First-principles data

Compound & Space group & System & Functional & Remark & Result \\
\hline
ferrous selenide (FeSe) & Cmme, No. 67 & -1.5% uniaxial strain along [010] & r2SCAN+rVV10 & - & magnetic moment 0.00 μB per atom \\
AuNaO$_{8}$Re$_{2}$ & I-4, No. 82 & at 4.5 GPa & r2SCAN & - & volume 12.8 Å³ per atom \\
As$_{2}$MgTl$_{2}$ & R-3m, No. 166 & - & PBE+D3(BJ) & doubtful; without LO-TO splitting & highest zone-center phonon 316 cm⁻¹ \\
AuCu$_{2}$PdSn$_{2}$ & I4mm, No. 107 & - & PET-OMat-S (machine-learned potential) & - & volume 18.0 Å³ per atom \\